We ran r²SCAN on In substituting for Al (In_Al) (site 5 of 6) in ordered AlAs₀.₅P₀.₅ (P3m1) (1 out of 18) (remark: doubtful: it includes the strain energy of another functional's geometry) and found that its energy of substitution is 0.69 eV.
When Ni substituting for Pd (Ni_Pd) in PdPtSi₂ (Pmn2₁) (1 out of 8) is calculated with PBE, the energy of substitution is 0.17 eV.
When Co substituting for Pd (Co_Pd) in PdPtSi (I4̄m2) (1 out of 8) is calculated with PBE (remark: doubtful: it includes the strain energy of another functional's geometry), the energy of substitution is 0.42 eV.
When P substituting for S (P_S) in ordered MgS₀.₅Se₀.₅ (I4̄m2) (1 out of 8) is calculated with PBE, the energy of substitution is 3.26 eV.
We ran PBE+D3(BJ) on Sn substituting for Ga (Sn_Ga) in ordered In₀.₅Ga₀.₅Se (P6₃mc) ((0001)-oriented, in-plane biaxial strain of -1.5%, 1 of 8 sites doped) (remark: doubtful) and found that its energy of substitution is 1.27 eV.
When As substituting for S (As_S) (site 1 of 3) in Be₃CdS₃Se (P3m1) (1 out of 12) is calculated with SevenNet-0 (machine-learned potential), the energy of substitution is 1.92 eV.
We ran rev-vdW-DF2 on Cl substituting for Te (Cl_Te) in MoTaSe₂Te₂ (P6̄m2) (1 out of 8) and found that its energy of substitution is -0.76 eV.
We ran PET-OMAD-S (machine-learned potential) on As substituting for Te (As_Te) (next to 3 Re) in Re₃MoS₄Te₄ (R3m) (1 out of 8) and found that its energy of substitution is 0.46 eV.
When Nb substituting for Sb (Nb_Sb) in costibite CoSbS (1 out of 8) is calculated with PBEsol, the energy of substitution is 0.67 eV.
When C substituting for N (C_N) (site 2 of 6) in Al₂GaIn₃N₆ (P1) (1 out of 12) is calculated with MACE-MPA-0 (machine-learned potential), the energy of substitution is 2.63 eV.
We ran r²SCAN on Mg substituting for Ag (Mg_Ag) in AgSrAs (P6₃/mmc) (1 out of 8) and found that its energy of substitution is 0.51 eV.
When Ag substituting for Mg (Ag_Mg) (site 2 of 3) in Mg₃PAs (Pm) (1 out of 18) is calculated with PET-MAD-S 1.6 (machine-learned potential), the energy of substitution is 1.70 eV.